Simulation summary

PBEsol run on interphase-boundary diffusion of S along coincidence-matched Cu(111)/Ta-terminated WC-prototype TaN(0001), commensurate 4:3 interface supercell, rotated 30°, TaN strained -0.6%/-0.6% (remark: the same calculation in r2SCAN missed its lab check; an idealized interface; may depend on the cell's width) finished: S_Cu–V_Cu pair migration barrier along [-101] = 0.67 eV, S_Cu–V_Cu pair migration barrier along [1-21] = 0.67 eV